PtTe₅ (P2/m), (1 0 0) surface, 10.2 Å film by r2SCAN+SOC → density of states N(E) averaged over approximately EF ± 0.2 eV 0.549 states/eV per atom
KCa2O6I (R3) by r2SCAN → a-axis lattice constant 5.796 angstrom, lattice parameter c 15.37 angstrom
Pd₃Cu, slab model of the (0001) surface, about 9 Å thick by SOGGA → density of states N(E) averaged over approximately EF ± 0.2 eV 1.254 states/eV per atom
In₂GaPAs₂ (Pm), point defect Sn(As) (site 4 of 4), 1 in 8 by r2SCAN+rVV10 → substitution energy 1.66 eV
RbAgO₂ (C2/c), (1 0 0) surface, 9.8 Å film by HSE06 → calculated electronic band gap 2.08 eV
Pb₆Sn₂Se₂AsTe₅ (Cm), far pair by TM (remark: doubtful: it includes the strain energy of another functional's geometry) → pairwise interaction energy ΔE_int (positive = repulsive) -0.213 eV
PbSnSSe (P2₁/m), (0 1 0) surface, 6.3 Å film by LDA → CBM depth below vacuum 4.14 eV
RuCo₂CuAl₄ (I4/mmm) by r2SCAN → a-axis lattice constant 3.945 angstrom, lattice parameter c 12.52 angstrom, density 6.652 g/cc, average nearest-neighbour interatomic distance 2.456 angstrom, minimum atomic pair distance r_min 2.413 angstrom